DFT results

Within HSE06, Se substituting for O (Se(O)) in hafnon (HfSiO4) is found to have a nearest-neighbor Se-O distance (charge state +6) of 1.64 Å, an off-center displacement of Se (charge state +6) of 1.24 Å, a nearest-neighbor Se-O distance (charge state +4) of 1.72 Å, an off-center displacement of Se (charge state +4) of 1.12 Å, a nearest-neighbor Se-O distance (charge state +2) of 1.84 Å and an off-center displacement of Se (charge state +2) of 0.86 Å.